Relaxed structures from a DFT study of these cases:
- the Mn-Mn pair (Mn on Cu's site) in Cu (Fm-3m); 108-site supercell
- Mn on Cu's site in Cu (Fm-3m); 108-site supercell

They can include metastable forms, forms that only their symmetry keeps from distorting, and reference structures, such as a clean host or a free molecule. Many lattices were held, and may come from another functional. Learned potentials proposed many of the starting structures, and made any amorphous part.

A supercell with Mn in place of Cu and Mn in place of Cu (106 Cu and 2 Mn atoms, net moment 9.2 μB), relaxed in r2SCAN:
108
Lattice="0 0 10.7158 10.7158 0 0 0 10.7158 0" pbc="T T T"
Cu 0.023 0.021 0
Cu 3.574 0.001 0
Mn 7.087 0.057 0
Cu 1.797 1.797 0
Cu 5.314 1.829 0
Cu 8.951 1.809 0
Cu 0.011 3.583 0
Cu 3.559 3.585 0
Cu 7.143 3.57 0
Cu 1.799 5.345 0
Cu 5.347 5.347 0
Cu 8.931 5.36 0
Cu 0.044 7.1 0
Cu 3.561 7.133 0
Cu 7.122 7.121 0
Cu 1.784 8.929 0
Cu 5.335 8.908 0
Mn 8.987 8.873 0
Cu 1.793 0.006 1.792
Cu 5.32 0.007 1.819
Cu 8.945 0.015 1.807
Cu 0.01 1.796 1.793
Cu 3.563 1.796 1.798
Cu 7.136 1.824 1.819
Cu 1.789 3.575 1.795
Cu 5.347 3.581 1.798
Cu 8.936 3.579 1.792
Cu 0.011 5.349 1.798
Cu 3.569 5.355 1.795
Cu 7.138 5.351 1.792
Cu 1.795 7.133 1.798
Cu 5.348 7.133 1.793
Cu 8.937 7.106 1.819
Cu 0.038 8.922 1.819
Cu 3.565 8.924 1.792
Cu 7.128 8.914 1.807
Cu 0.009 0.004 3.582
Cu 3.56 0.002 3.589
Cu 7.14 0.004 3.57
Cu 1.786 1.79 3.579
Cu 5.351 1.793 3.585
Cu 8.934 1.795 3.582
Cu 0.004 3.572 3.579
Cu 3.569 3.575 3.58
Cu 7.142 3.584 3.589
Cu 8.932 5.346 3.589
Cu 1.789 5.355 3.58
Cu 5.354 5.358 3.579
Cu 0.007 7.137 3.585
Cu 3.572 7.14 3.579
Cu 7.14 7.135 3.582
Cu 1.798 8.928 3.589
Cu 5.349 8.926 3.582
Cu 8.934 8.926 3.57
Cu 1.784 0.003 5.358
Cu 5.357 0 5.358
Cu 0.003 1.789 5.358
Cu 3.568 1.79 5.358
Cu 7.144 1.787 5.358
Cu 1.787 3.573 5.358
Cu 5.354 3.576 5.358
Cu 8.933 3.57 5.358
Cu 0.004 5.354 5.358
Cu 3.571 5.357 5.358
Cu 7.141 5.36 5.358
Cu 1.79 7.14 5.358
Cu 5.355 7.141 5.358
Cu 8.93 7.143 5.358
Cu 0.001 8.929 5.358
Cu 3.574 8.927 5.358
Cu 7.146 8.932 5.358
Cu 8.928 10.714 5.358
Cu 0.009 0.004 7.133
Cu 3.56 0.002 7.127
Cu 7.14 0.004 7.146
Cu 1.786 1.79 7.137
Cu 5.351 1.793 7.131
Cu 8.934 1.795 7.133
Cu 0.004 3.572 7.137
Cu 3.569 3.575 7.136
Cu 7.142 3.584 7.127
Cu 8.932 5.346 7.127
Cu 1.789 5.355 7.136
Cu 5.354 5.358 7.137
Cu 0.007 7.137 7.131
Cu 3.572 7.14 7.137
Cu 7.14 7.135 7.133
Cu 1.798 8.928 7.127
Cu 5.349 8.926 7.133
Cu 8.934 8.926 7.146
Cu 1.793 0.006 8.924
Cu 5.32 0.007 8.897
Cu 8.945 0.015 8.908
Cu 0.01 1.796 8.922
Cu 3.563 1.796 8.918
Cu 7.136 1.824 8.897
Cu 1.789 3.575 8.921
Cu 5.347 3.581 8.918
Cu 8.936 3.579 8.924
Cu 0.011 5.349 8.918
Cu 3.569 5.355 8.921
Cu 7.138 5.351 8.924
Cu 1.795 7.133 8.918
Cu 5.348 7.133 8.922
Cu 8.937 7.106 8.897
Cu 0.038 8.922 8.897
Cu 3.565 8.924 8.924
Cu 7.128 8.914 8.908

A supercell with Mn in place of Cu and Mn in place of Cu (106 Cu and 2 Mn atoms, net moment 9.3 μB), relaxed in r2SCAN:
108
Lattice="0 0 10.7158 10.7158 0 0 0 10.7158 0" pbc="T T T"
Cu 0 0 0
Mn 3.582 0 0
Mn 7.133 0 0
Cu 1.764 1.808 0
Cu 5.358 1.834 0
Cu 8.952 1.808 0
Cu 0 3.592 0
Cu 3.562 3.58 0
Cu 7.154 3.58 0
Cu 1.785 5.358 0
Cu 5.358 5.358 0
Cu 8.931 5.358 0
Cu 0 7.124 0
Cu 3.562 7.136 0
Cu 7.154 7.136 0
Cu 1.764 8.908 0
Cu 5.358 8.882 0
Cu 8.952 8.908 0
Cu 1.764 0 1.808
Cu 5.358 0 1.834
Cu 8.952 0 1.808
Cu 0 1.796 1.796
Cu 3.566 1.813 1.813
Cu 7.15 1.813 1.813
Cu 1.781 3.581 1.794
Cu 5.358 3.587 1.796
Cu 8.935 3.581 1.794
Cu 0 5.358 1.792
Cu 3.568 5.358 1.79
Cu 7.148 5.358 1.79
Cu 1.781 7.135 1.794
Cu 5.358 7.129 1.796
Cu 8.935 7.135 1.794
Cu 0 8.92 1.796
Cu 3.566 8.903 1.813
Cu 7.15 8.903 1.813
Cu 0 0 3.592
Cu 3.562 0 3.58
Cu 7.154 0 3.58
Cu 1.781 1.794 3.581
Cu 5.358 1.796 3.587
Cu 8.935 1.794 3.581
Cu 0 3.577 3.577
Cu 3.569 3.584 3.584
Cu 7.147 3.584 3.584
Cu 1.782 5.358 3.577
Cu 5.358 5.358 3.579
Cu 8.933 5.358 3.577
Cu 0 7.139 3.577
Cu 3.569 7.132 3.584
Cu 7.147 7.132 3.584
Cu 1.781 8.922 3.581
Cu 5.358 8.919 3.587
Cu 8.935 8.922 3.581
Cu 1.785 0 5.358
Cu 5.358 0 5.358
Cu 8.931 0 5.358
Cu 0 1.792 5.358
Cu 3.568 1.79 5.358
Cu 7.148 1.79 5.358
Cu 1.782 3.577 5.358
Cu 5.358 3.579 5.358
Cu 8.933 3.577 5.358
Cu 0 5.358 5.358
Cu 3.569 5.358 5.358
Cu 7.147 5.358 5.358
Cu 1.782 7.139 5.358
Cu 5.358 7.137 5.358
Cu 8.933 7.139 5.358
Cu 0 8.924 5.358
Cu 3.568 8.926 5.358
Cu 7.148 8.926 5.358
Cu 0 0 7.124
Cu 3.562 0 7.136
Cu 7.154 0 7.136
Cu 1.781 1.794 7.135
Cu 5.358 1.796 7.129
Cu 8.935 1.794 7.135
Cu 0 3.577 7.139
Cu 3.569 3.584 7.132
Cu 7.147 3.584 7.132
Cu 1.782 5.358 7.139
Cu 5.358 5.358 7.137
Cu 8.933 5.358 7.139
Cu 0 7.139 7.139
Cu 3.569 7.132 7.132
Cu 7.147 7.132 7.132
Cu 1.781 8.922 7.135
Cu 5.358 8.919 7.129
Cu 8.935 8.922 7.135
Cu 1.764 0 8.908
Cu 5.358 0 8.882
Cu 8.952 0 8.908
Cu 0 1.796 8.92
Cu 3.566 1.813 8.903
Cu 7.15 1.813 8.903
Cu 1.781 3.581 8.922
Cu 5.358 3.587 8.919
Cu 8.935 3.581 8.922
Cu 0 5.358 8.924
Cu 3.568 5.358 8.926
Cu 7.148 5.358 8.926
Cu 1.781 7.135 8.922
Cu 5.358 7.129 8.919
Cu 8.935 7.135 8.922
Cu 0 8.92 8.92
Cu 3.566 8.903 8.903
Cu 7.15 8.903 8.903

A supercell with Mn in place of Cu and Mn in place of Cu (106 Cu and 2 Mn atoms, net moment 9.1 μB), relaxed in r2SCAN:
108
Lattice="0 0 10.7158 10.7158 0 0 0 10.7158 0" pbc="T T T"
Cu 1.796 1.786 0.009
Cu 5.327 1.808 0.01
Cu 0.014 3.586 0.006
Cu 3.562 3.585 0.003
Cu 7.139 3.575 0.007
Cu 1.789 5.36 0.003
Cu 5.355 5.361 0.003
Cu 8.93 5.368 0.009
Cu 0.013 7.134 0.003
Cu 3.562 7.134 0.002
Cu 7.141 7.146 0.004
Cu 1.79 8.927 0.003
Cu 5.335 8.906 0.003
Cu 8.952 8.899 0.01
Cu 0.003 10.711 0.007
Cu 3.574 10.713 0.004
Mn 7.142 10.714 0.006
Cu 8.954 0 1.809
Cu 0.007 1.791 1.791
Cu 3.565 1.791 1.791
Cu 7.144 1.81 1.809
Cu 1.789 3.578 1.789
Cu 5.35 3.581 1.791
Cu 8.935 3.579 1.791
Cu 0.006 5.361 1.789
Cu 3.569 5.36 1.789
Cu 7.141 5.361 1.787
Cu 1.788 7.141 1.789
Cu 5.351 7.138 1.791
Cu 8.935 7.137 1.791
Cu 0.01 8.922 1.791
Cu 3.566 8.923 1.791
Cu 7.141 8.905 1.809
Cu 1.789 10.713 1.787
Cu 5.333 10.713 1.809
Cu 1.795 1.789 3.565
Cu 5.343 1.791 3.568
Cu 8.935 1.791 3.581
Cu 0.007 3.579 3.568
Cu 3.569 3.578 3.571
Cu 7.139 3.587 3.576
Cu 1.789 5.361 3.571
Cu 5.352 5.361 3.573
Cu 8.933 5.367 3.565
Cu 0.006 7.141 3.571
Cu 3.569 7.141 3.572
Cu 7.141 7.134 3.579
Cu 1.789 8.924 3.573
Cu 5.351 8.923 3.576
Cu 8.935 8.915 3.568
Cu 0.015 10.711 3.576
Cu 3.562 10.713 3.579
Cu 7.139 10.711 3.563
Cu 0.025 1.789 5.335
Cu 7.12 1.785 5.335
Cu 8.933 3.597 5.335
Cu 8.929 10.692 5.335
Cu 3.569 1.789 5.357
Cu 1.792 3.579 5.352
Cu 5.348 3.58 5.353
Cu 0.007 5.364 5.352
Cu 3.569 5.361 5.355
Cu 7.139 5.364 5.353
Cu 1.789 7.141 5.355
Cu 5.352 7.141 5.355
Cu 8.933 7.141 5.357
Cu 0.008 8.92 5.353
Cu 3.569 8.924 5.355
Cu 7.139 8.923 5.353
Cu 1.793 10.711 5.353
Cu 5.351 10.711 5.353
Cu 3.562 0 7.135
Cu 1.784 1.789 7.14
Cu 5.355 1.791 7.137
Mn 8.931 1.787 7.138
Cu 0.023 3.595 7.141
Cu 3.568 3.575 7.141
Cu 7.121 3.603 7.134
Cu 1.796 5.368 7.141
Cu 5.345 5.368 7.141
Cu 8.933 5.355 7.14
Cu 0.003 7.14 7.141
Cu 3.569 7.141 7.141
Cu 7.144 7.134 7.135
Cu 1.796 8.916 7.141
Cu 5.344 8.916 7.138
Cu 8.935 8.927 7.137
Cu 0.031 10.693 7.134
Cu 7.121 10.693 7.147
Cu 0.029 1.79 8.947
Cu 3.566 1.791 8.925
Cu 7.117 1.813 8.93
Cu 1.792 3.58 8.932
Cu 5.346 3.584 8.93
Cu 8.934 3.601 8.947
Cu 0.008 5.364 8.932
Cu 3.568 5.361 8.93
Cu 7.139 5.364 8.935
Cu 1.79 7.14 8.93
Cu 5.35 7.138 8.928
Cu 8.935 7.138 8.925
Cu 0.012 8.918 8.93
Cu 3.566 8.922 8.928
Cu 7.14 8.901 8.912
Cu 1.792 10.711 8.935
Cu 5.329 10.712 8.912
Cu 8.957 10.689 8.93
Cu 8.953 1.809 10.712

A supercell with Mn in place of Cu and Mn in place of Cu (106 Cu and 2 Mn atoms), relaxed in r2SCAN:
108
Lattice="0 0 10.7158 10.7158 0 0 0 10.7158 0" pbc="T T T"
Cu 1.798 1.785 0.011
Cu 5.327 1.808 0.008
Cu 0.014 3.586 0.008
Cu 3.563 3.585 0.004
Cu 7.138 3.576 0.007
Cu 1.789 5.361 0.004
Cu 5.355 5.362 0.003
Cu 8.929 5.37 0.011
Cu 0.013 7.135 0.004
Cu 3.562 7.134 0.002
Cu 7.14 7.149 0.002
Cu 1.79 8.927 0.003
Cu 5.331 8.903 0
Cu 8.951 8.899 0.008
Cu 0.004 10.71 0.007
Cu 3.577 10.712 0.002
Mn 7.137 10.709 0.004
Cu 0.006 1.789 1.789
Cu 3.568 1.79 1.791
Cu 7.142 1.807 1.808
Cu 1.79 3.578 1.788
Cu 5.35 3.582 1.791
Cu 8.933 3.578 1.789
Cu 0.006 5.362 1.788
Cu 3.569 5.361 1.789
Cu 7.14 5.364 1.786
Cu 1.789 7.141 1.789
Cu 5.351 7.139 1.792
Cu 8.934 7.14 1.791
Cu 0.01 8.922 1.791
Cu 3.567 8.922 1.792
Cu 7.14 8.904 1.81
Cu 1.792 10.712 1.786
Cu 5.332 10.711 1.81
Cu 8.951 10.714 1.808
Cu 1.796 1.789 3.563
Cu 5.343 1.791 3.57
Cu 8.935 1.791 3.579
Cu 0.007 3.579 3.565
Cu 3.569 3.578 3.571
Cu 7.139 3.587 3.574
Cu 1.789 5.361 3.57
Cu 5.352 5.361 3.573
Cu 8.933 5.368 3.563
Cu 0.006 7.141 3.571
Cu 3.569 7.141 3.573
Cu 7.141 7.134 3.581
Cu 1.789 8.924 3.573
Cu 5.351 8.923 3.579
Cu 8.935 8.915 3.57
Cu 0.015 10.711 3.574
Cu 3.562 10.713 3.581
Cu 7.139 10.711 3.565
Cu 0.026 1.79 5.334
Cu 7.123 1.788 5.336
Cu 8.934 3.598 5.334
Cu 8.932 10.695 5.336
Cu 3.566 1.79 5.358
Cu 1.791 3.579 5.352
Cu 5.348 3.579 5.353
Cu 0.007 5.363 5.352
Cu 3.569 5.36 5.354
Cu 7.14 5.362 5.353
Cu 1.788 7.141 5.354
Cu 5.352 7.14 5.356
Cu 8.934 7.138 5.358
Cu 0.008 8.92 5.353
Cu 3.568 8.924 5.356
Cu 7.14 8.924 5.355
Cu 1.79 10.712 5.353
Cu 5.352 10.712 5.355
Cu 3.56 0.001 7.133
Cu 1.781 1.79 7.142
Cu 5.354 1.792 7.136
Mn 8.937 1.793 7.14
Cu 0.027 3.598 7.144
Cu 3.567 3.575 7.141
Cu 7.122 3.603 7.136
Cu 1.796 5.367 7.142
Cu 5.345 5.366 7.14
Cu 8.934 5.353 7.142
Cu 0.003 7.139 7.141
Cu 3.569 7.141 7.14
Cu 7.144 7.132 7.133
Cu 1.794 8.917 7.14
Cu 5.344 8.916 7.136
Cu 8.936 8.926 7.136
Cu 0.031 10.694 7.136
Cu 7.124 10.696 7.146
Cu 3.565 1.791 8.925
Cu 7.118 1.812 8.93
Cu 1.793 3.58 8.934
Cu 5.345 3.585 8.93
Cu 0.008 5.365 8.934
Cu 3.568 5.362 8.93
Cu 7.139 5.365 8.935
Cu 1.79 7.14 8.93
Cu 5.35 7.137 8.925
Cu 8.935 7.137 8.925
Cu 0.013 8.917 8.93
Cu 3.565 8.922 8.925
Cu 7.139 8.901 8.909
Cu 1.793 10.711 8.935
Cu 5.329 10.711 8.909
Cu 8.956 10.69 8.93
Cu 0.029 1.791 8.951
Cu 8.935 3.601 8.951
Cu 8.95 1.806 10.713

A supercell with Mn in place of Cu and Mn in place of Cu (106 Cu and 2 Mn atoms), relaxed in r2SCAN:
108
Lattice="0 0 10.7158 10.7158 0 0 0 10.7158 0" pbc="T T T"
Cu 0 0 0
Mn 3.57 0 0
Mn 7.146 0 0
Cu 1.763 1.809 0
Cu 5.358 1.834 0
Cu 8.953 1.809 0
Cu 0 3.593 0
Cu 3.562 3.58 0
Cu 7.154 3.58 0
Cu 1.786 5.358 0
Cu 5.358 5.358 0
Cu 8.93 5.358 0
Cu 0 7.123 0
Cu 3.562 7.136 0
Cu 7.154 7.136 0
Cu 1.763 8.907 0
Cu 5.358 8.882 0
Cu 8.953 8.907 0
Cu 1.763 0 1.809
Cu 5.358 0 1.834
Cu 8.953 0 1.809
Cu 0 1.796 1.796
Cu 3.566 1.812 1.812
Cu 7.15 1.812 1.812
Cu 1.781 3.581 1.794
Cu 5.358 3.585 1.796
Cu 8.935 3.581 1.794
Cu 0 5.358 1.793
Cu 3.568 5.358 1.79
Cu 7.147 5.358 1.79
Cu 1.781 7.134 1.794
Cu 5.358 7.13 1.796
Cu 8.935 7.134 1.794
Cu 0 8.92 1.796
Cu 3.566 8.903 1.812
Cu 7.15 8.903 1.812
Cu 0 0 3.593
Cu 3.562 0 3.58
Cu 7.154 0 3.58
Cu 1.781 1.794 3.581
Cu 5.358 1.796 3.585
Cu 8.935 1.794 3.581
Cu 0 3.577 3.577
Cu 3.569 3.584 3.584
Cu 7.146 3.584 3.584
Cu 1.783 5.358 3.578
Cu 5.358 5.358 3.579
Cu 8.933 5.358 3.578
Cu 0 7.138 3.577
Cu 3.569 7.132 3.584
Cu 7.146 7.132 3.584
Cu 1.781 8.922 3.581
Cu 5.358 8.92 3.585
Cu 8.935 8.922 3.581
Cu 1.786 0 5.358
Cu 5.358 0 5.358
Cu 8.93 0 5.358
Cu 0 1.793 5.358
Cu 3.568 1.79 5.358
Cu 7.147 1.79 5.358
Cu 1.783 3.578 5.358
Cu 5.358 3.579 5.358
Cu 8.933 3.578 5.358
Cu 0 5.358 5.358
Cu 3.57 5.358 5.358
Cu 7.146 5.358 5.358
Cu 1.783 7.138 5.358
Cu 5.358 7.137 5.358
Cu 8.933 7.138 5.358
Cu 0 8.923 5.358
Cu 3.568 8.926 5.358
Cu 7.147 8.926 5.358
Cu 0 0 7.123
Cu 3.562 0 7.136
Cu 7.154 0 7.136
Cu 1.781 1.794 7.134
Cu 5.358 1.796 7.13
Cu 8.935 1.794 7.134
Cu 0 3.577 7.138
Cu 3.569 3.584 7.132
Cu 7.146 3.584 7.132
Cu 1.783 5.358 7.138
Cu 5.358 5.358 7.137
Cu 8.933 5.358 7.138
Cu 0 7.138 7.138
Cu 3.569 7.132 7.132
Cu 7.146 7.132 7.132
Cu 1.781 8.922 7.134
Cu 5.358 8.92 7.13
Cu 8.935 8.922 7.134
Cu 1.763 0 8.907
Cu 5.358 0 8.882
Cu 8.953 0 8.907
Cu 0 1.796 8.92
Cu 3.566 1.812 8.903
Cu 7.15 1.812 8.903
Cu 1.781 3.581 8.922
Cu 5.358 3.585 8.92
Cu 8.935 3.581 8.922
Cu 0 5.358 8.923
Cu 3.568 5.358 8.926
Cu 7.147 5.358 8.926
Cu 1.781 7.134 8.922
Cu 5.358 7.13 8.92
Cu 8.935 7.134 8.922
Cu 0 8.92 8.92
Cu 3.566 8.903 8.903
Cu 7.15 8.903 8.903

A supercell with Mn in place of Cu and Mn in place of Cu (106 Cu and 2 Mn atoms), relaxed in r2SCAN:
108
Lattice="0 0 10.7158 10.7158 0 0 0 10.7158 0" pbc="T T T"
Cu 0.022 0.024 0
Cu 3.575 0 0
Mn 7.126 0.017 0
Cu 1.797 1.797 0
Cu 5.327 1.817 0
Cu 8.954 1.808 0
Cu 0.011 3.583 0
Cu 3.562 3.582 0
Cu 7.144 3.569 0
Cu 1.796 5.348 0
Cu 5.347 5.347 0
Cu 8.93 5.361 0
Cu 0.031 7.113 0
Cu 3.561 7.133 0
Cu 7.12 7.121 0
Cu 1.783 8.93 0
Cu 5.335 8.906 0
Mn 8.947 8.912 0
Cu 1.793 0.005 1.791
Cu 5.331 0.003 1.812
Cu 8.953 0.023 1.826
Cu 0.012 1.798 1.795
Cu 3.566 1.794 1.794
Cu 7.14 1.813 1.812
Cu 1.79 3.576 1.793
Cu 5.35 3.578 1.794
Cu 8.935 3.579 1.791
Cu 0.008 5.352 1.794
Cu 3.568 5.354 1.793
Cu 7.139 5.351 1.791
Cu 1.792 7.136 1.794
Cu 5.346 7.132 1.795
Cu 8.933 7.117 1.812
Cu 0.027 8.926 1.812
Cu 3.565 8.925 1.791
Cu 7.121 8.907 1.826
Cu 0.014 0.005 3.587
Cu 3.563 0.003 3.585
Cu 7.14 0.004 3.575
Cu 1.789 1.791 3.578
Cu 5.351 1.793 3.581
Cu 8.935 1.8 3.587
Cu 0.005 3.575 3.578
Cu 3.57 3.574 3.578
Cu 7.141 3.581 3.585
Cu 8.932 5.349 3.585
Cu 1.788 5.355 3.578
Cu 5.352 5.355 3.578
Cu 0.007 7.137 3.581
Cu 3.569 7.138 3.578
Cu 7.139 7.13 3.587
Cu 1.795 8.927 3.585
Cu 5.344 8.925 3.587
Cu 8.934 8.926 3.575
Cu 1.789 0.003 5.358
Cu 5.355 0.003 5.358
Cu 8.93 0 5.358
Cu 0.006 1.792 5.358
Cu 3.569 1.791 5.358
Cu 7.141 1.789 5.358
Cu 1.788 3.574 5.358
Cu 5.353 3.575 5.358
Cu 8.933 3.575 5.358
Cu 0.005 5.355 5.358
Cu 3.57 5.356 5.358
Cu 7.141 5.355 5.358
Cu 1.789 7.139 5.358
Cu 5.352 7.138 5.358
Cu 8.932 7.141 5.358
Cu 0.003 8.927 5.358
Cu 3.569 8.927 5.358
Cu 7.144 8.93 5.358
Cu 0.014 0.005 7.129
Cu 3.563 0.003 7.131
Cu 7.14 0.004 7.141
Cu 1.789 1.791 7.138
Cu 5.351 1.793 7.135
Cu 8.935 1.8 7.129
Cu 0.005 3.575 7.138
Cu 3.57 3.574 7.138
Cu 7.141 3.581 7.131
Cu 8.932 5.349 7.131
Cu 1.788 5.355 7.138
Cu 5.352 5.355 7.138
Cu 0.007 7.137 7.135
Cu 3.569 7.138 7.138
Cu 7.139 7.13 7.129
Cu 1.795 8.927 7.131
Cu 5.344 8.925 7.129
Cu 8.934 8.926 7.141
Cu 1.793 0.005 8.924
Cu 5.331 0.003 8.904
Cu 8.953 0.023 8.89
Cu 0.012 1.798 8.921
Cu 3.566 1.794 8.922
Cu 7.14 1.813 8.904
Cu 1.79 3.576 8.923
Cu 5.35 3.578 8.922
Cu 8.935 3.579 8.924
Cu 0.008 5.352 8.922
Cu 3.568 5.354 8.923
Cu 7.139 5.351 8.924
Cu 1.792 7.136 8.922
Cu 5.346 7.132 8.921
Cu 8.933 7.117 8.904
Cu 0.027 8.926 8.904
Cu 3.565 8.925 8.924
Cu 7.121 8.907 8.89
